We ran r²SCAN on K₂FeSe₂O₆ in R3̄m and found that its wavenumber of the lowest-lying optical phonon at the Brillouin zone centre (negative if imaginary) is -598.8 1/cm. When orthorhombic germanium monosulfide in Pnma (+5.4% shear strain between [010] and [001]) is calculated with r²SCAN+rVV10, the strong-absorption onset (α = 10 μm⁻¹) is 2.125 eV, the spectral reflectance at 589 nm is 39.33 %, the n(589 nm) is 4.321, the n(193 nm) is 1.576 and the imaginary refractive index (193 nm) is 2.751. In the lab, unstrained GeS (Pnma) shows a refractive index of 3.5 (single crystal, 298 K, zero-frequency limit, electronic part only).